First-principles data

- amorphous SiO2 with 4.1 OH per nm², C atom (in C2H8NSi; bonded to 3 H and C) of the adsorbed product of the step O-SiH2(NEt2)* → O-SiH2(NHEt)* + CH2=CH2 (earlier: SiH2(NEt2)2 binds at O-H and loses NEt2 as HNEt2), coverage 0.69 per nm²: r²SCAN ΔSCF on r²SCAN+rVV10 geometries (remark: its lab check passed, but had no case like this; one small patch, and a learned potential made the glass; the surface is metastable, as it has a lower form; the product may have lower forms) BE(C 1s) relative to E_vac of the surface prior to adsorption (single-line experimental calibration) 290.14 eV
- fluorinated monoclinic HfO2(-111) surface (18.3 F/nm²), C atom (bonded to 3 H and C; one of 6 alike) of intact adsorbed SiH2(NHtBu)2, surface coverage 0.76 nm⁻²: r²SCAN ΔSCF on r²SCAN+rVV10 geometries (remark: its lab check passed, but had no case like this; the surface is metastable, as it has a lower form; a bond of the surface opens) BE(C 1s) relative to E_vac of the surface prior to adsorption (single-line experimental calibration) 289.98 eV
- bare monoclinic ZrO2(-111), C atom (in C4H9O; bonded to O and 3 C) of reacted tBuOH (split into C4H9O (on Zr) and H (on O)), coverage 0.75 per nm²: r²SCAN ΔSCF on r²SCAN+rVV10 geometries (remark: its lab check passed, but had no case like this; other products may be lower) BE(C 1s) relative to E_vac of the surface prior to adsorption (single-line experimental calibration) 291.33 eV